Calculated properties

crystal  space group  theory  remark  lowest optical phonon frequency at Γ (imaginary shown as negative) [cm^-1]
monoclinic Co2NiSi3P6  C2  DFT-HSE06  doubtful: the cells may differ in a second way, such as a distortion that only some of them made, so their differences needn't come from the stated change  98.46